crystal  space group  case  functional  surface energy [J/m2]
magnesium indium sulfide  P4_122, No. 91  (001) face  r²SCAN+rVV10  0.74
anti-Th3P4-type La4Sb3  -  (211) face  r²SCAN+rVV10  1.03
dinickel boride  I4/mcm, No. 140  (101) face, without spin polarization  r²SCAN  2.51
Fe4Ir  I4/m, No. 87  (101) face  r²SCAN  2.64